compound, symmetry, method, InGa2As2Sb–InAl2As2Sb mixing energy (Cm endmembers as reference) [meV per atom]
AlAs2GaInSb, No. 8, HSE, 6.746